Computed values

Ba₂AgAuBi₂ (space group No. 187) by hybrid DFT (HSE06) → theoretical VBM–CBM gap 0.00 eV
LiTi₂(PO₄)₃ (space group No. 167) by DFT (r2SCAN) → theoretical minimum direct band gap 3.00 eV